Simulation summary

PrFe<sub>4</sub>B<sub>4</sub> (space group P4<sub>2</sub>/n), (210) slab; DFT (r2SCAN); E<sub>surf</sub>: 2.11 J m-2
SrWN<sub>3</sub> (space group P2<sub>1</sub>/c), (010) slab; r²SCAN+rVV10 (remark: may be polar); E<sub>surf</sub>: 0.90 J m-2
CaPdZn (space group Pnma), (201) surface; DFT (r2SCAN); E<sub>surf</sub>: 0.96 J m-2
Y2SCl2 (space group R-3m), (0001) surface; r²SCAN+D4; E<sub>surf</sub>: 0.08 J m-2
Tb<sub>6</sub>Ni<sub>2</sub>Hg (space group Immm), (110) slab, no spin; DFT (r2SCAN); E<sub>surf</sub>: 1.03 J m-2
SrPdAu4 (space group P-6m2), (10-11) surface; DFT (r2SCAN); E<sub>surf</sub>: 1.04 J m-2
Co3Al2Si (space group P4/mmm), (111) surface; DFT (r2SCAN); E<sub>surf</sub>: 2.30 J m-2
CuAlTeS (space group I212121), (101) surface; DFT (r2SCAN); E<sub>surf</sub>: 0.32 J m-2
Zr2Ga (space group I4/mcm), (112) surface; DFT (r2SCAN); E<sub>surf</sub>: 1.81 J m-2
CaPtCd (space group Pnma), (112) slab; DFT (r2SCAN); E<sub>surf</sub>: 0.90 J m-2
Sc4Pt2In5 (space group P2/m), (10-1) surface; DFT (r2SCAN); E<sub>surf</sub>: 1.08 J m-2
Ba<sub>2</sub>S (space group P4/nmm), (001) slab; DFT (r2SCAN); E<sub>surf</sub>: 0.28 J m-2
Al<sub>8</sub>SbP<sub>7</sub> (space group F-43m), (331) slab; DFT (r2SCAN) (remark: may be polar); E<sub>surf</sub>: 1.17 J m-2
Cu<sub>2</sub>MnSiS<sub>4</sub> (space group I-4), (100) slab; DFT (r2SCAN); E<sub>surf</sub>: 0.77 J m-2
CaSnCl<sub>4</sub> (space group C2/m), (20-1) slab; DFT (r2SCAN); E<sub>surf</sub>: 0.07 J m-2
delafossite AgInO<sub>2</sub> (space group R-3m), (01-12) slab; DFT (r2SCAN); E<sub>surf</sub>: 0.78 J m-2